{"compound": "Pb3GeS4", "space_group": "#2", "method": "r²SCAN", "static k value": 39.1}